First-principles data

[PBEsol0] ordered In₀.₂₅Al₀.₇₅N [Pm, No. 6], in the unit cell of InGa₃N₄: computed bandgap energy = 3.47 eV
[PET-OMat-S (machine-learned potential)] orthorhombic lanthanum scandium oxide [Pnma, No. 62], +1% (001) biaxial strain: strain energy per atom = 2.129 meV/atom, ⟨σ∥⟩ (tension positive) = 2.490 GPa